First-principles data

Compound; Space group; Method; Result
SSe3Sn2; C2/m; M06-SX; calculated band gap 1.19 eV
Co4Zn; I4/m; r²SCAN+SOC; "density of states within about 0.2 eV of the Fermi level 0.703 states/eV per atom; largest spin moment on one atom 1.798 μB; largest orbital moment on one atom, in size 0.074 μB"
Br3Cs4I; Cmmm; LC-ωPBE; bulk modulus 10 GPa
Ba4LiZn; P4/mmm; GGA-PBEsol; lowest optical phonon at the zone centre (negative if imaginary) 29.35 cm⁻¹